Simulation summary

BiSbS3, free-standing 2D crystal | PBE | CBM depth below vacuum 5.28 eV
Nb2WMoS8 (space group Cm), -2.4% biaxial strain in the (100) plane | PBE+D3(BJ) | longest center-to-vertex distance in the Mo coordination polyhedron 2.402 Å | strain perpendicular to the (100) plane 0.805 %
tetragonal TiSiGeNbO8 (space group I-4m2, No. 119) | PBEsol | magnetic moment 0.08 μ_B/atom
rhombohedral Sc2AlN3 (space group R3, No. 146) | r2SCAN (remark: without LO-TO splitting) | maximum zone-center phonon frequency (no LO-TO splitting) 710 cm⁻¹
hexagonal WPCl (space group P-6m2, No. 187) | PBE+D3(BJ) | mean atomic volume 16.9 Å^3/atom
4H-silicon carbide (space group P63mc, No. 186), uniaxial [11-20] strain of -1% | MACE-MPA-0 (machine-learned potential) | ΔE vs. the undeformed cell 1.361 meV per atom | longitudinal stress in uniaxial tension (+) or compression (−) -4.124 GPa
BaSrO2 (space group R-3m), +1.5% shear strain between [0001] and [11-20] | HSE06@PBE | calculated energy gap 3.97 eV
rhombohedral ordered W0.5Mo0.5 (space group R-3m, No. 166), at the lattice parameters of NbMo | WC | density of states N(E) averaged over approximately E_F ± 0.2 eV 0.769 states/eV per atom
cubic ordered Al0.75In0.25As (space group P-43m, No. 215), uniaxial [110] strain of +1% | MACE-MPA-0+D3(BJ) (machine-learned potential) | ΔE vs. the undeformed cell 0.617 meV per atom | longitudinal stress in uniaxial tension (+) or compression (−) 0.826 GPa
Ga2S3 (gallium(III) sulfide), free-standing 2D crystal | SCAN | IP 6.89 eV
rhombohedral YAgOTe (space group R3m, No. 160) | PBEsol | mean atomic volume 20.1 Å^3/atom
monoclinic BaNi2GeAs (space group C2/m, No. 12), C2/m-ordered, unlike-pair fraction 56% | WC (remark: doubtful: it includes the strain energy of another functional's geometry) | heat of formation -0.60 eV atom⁻¹
orthorhombic WTaSiN (space group Pmm2, No. 25) | PBE | heat of formation -0.18 eV atom⁻¹
monoclinic FeCoGeSi (space group P21, No. 4), under biaxial strain of +1.5% in the (001) plane | rSCAN | magnetic moment 0.30 μ_B/atom
monoclinic Na3Y3Se5S (space group Cm, No. 8) | r2SCAN | mean atomic volume 25.1 Å^3/atom
MoN (space group P63/mmc) | PBE | density of states N(E) averaged over approximately E_F ± 0.2 eV 0.399 states/eV per atom
SnSiS2Se2, free-standing 2D crystal, biaxial in-plane strain ε = +3% | PBEsol (remark: doubtful: the gap is so narrow that the bands may be inverted) | direction-averaged hole mass m_h (harmonic mean) 0.451 m₀
BaFe2HfO6 (space group R3) | PET-OMat-S (machine-learned potential) | mean atomic volume 12.9 Å^3/atom
monoclinic Pt4S3Se4Te (space group Cm, No. 8) | PBE+D3(BJ) | density of states N(E) averaged over approximately E_F ± 0.4 eV 0.322 states/eV per atom
La3Mn3Sn4 (space group Fdd2) | PBE | a-axis length 14.33 Å | unit-cell edge length b 14.34 Å | c-axis lattice parameter 10.13 Å
cubic AuAgO (space group F-43m, No. 216) | SevenNet-0 (machine-learned potential) | mean atomic volume 16.0 Å^3/atom
monoclinic Cd2Hg3Se2Te3 (space group Cm, No. 8) | revPBE | mean atomic volume 34.2 Å^3/atom
monoclinic HfTiV2O8 (space group Pm, No. 6), under biaxial strain of +1.6% in the (010) plane | PBE | max. atomic spin moment m_s 1.030 μ_B
cubic Li2AgPd (space group Fm-3m, No. 225) | LDA | mass density 7.308 g/cm3 | average nearest-neighbor distance 2.563 Å | a-axis length 5.919 Å | average Pd-site bond length (8 nearest neighbors) 2.563 Å
orthorhombic CdNiVO4 (space group Cmcm, No. 63) | r2SCAN | max. atomic spin moment m_s 1.530 μ_B
PdFe (space group R-3m), on the lattice of NiFe | r2SCAN | density of states N(E) averaged over approximately E_F ± 0.2 eV 0.481 states/eV per atom | ⟨v_F⟩ 5.952 10⁵ m/s | spin polarisation near the Fermi level -53.93 % | max. atomic spin moment m_s 2.798 μ_B; vs expt.: unstrained PdFe (CuAu type, P4/mmm): ordered moment = 2.9 μB (for Fe, ordered state)
ordered SnS1.5Se0.5, free-standing 2D crystal | PBEsol | a-axis length 3.683 Å | unit-cell edge length b 6.369 Å | average nearest-neighbor distance 2.590 Å | geometric thickness (center to center of the outermost atoms) 3.092 Å
orthorhombic ordered Hf0.5Ti0.5N (space group Pmmn, No. 59), under biaxial strain of +3% in the (001) plane | PET-OMat-S (machine-learned potential) | ΔE vs. the undeformed cell 29.24 meV per atom | average in-plane stress (tensile positive) 13.96 GPa
tetragonal Sr2IrPdO6 (space group I4/m, No. 87) | optB88-vdW | density of states N(E) averaged over approximately E_F ± 0.2 eV 0.654 states/eV per atom | spin polarisation near the Fermi level 9.98 % | max. atomic spin moment m_s 0.814 μ_B
tetragonal MnCd2Ge (space group P-42m, No. 111) | PBE | heat of formation 0.20 eV atom⁻¹
monoclinic Fe2PtNi (space group P2/m, No. 10), under biaxial strain of +1.5% in the (001) plane | PBE | mean atomic volume 13.0 Å^3/atom
GaInPSb (space group R3m), +1.6% uniaxial strain along [0001] | LAK | mean atomic volume 29.0 Å^3/atom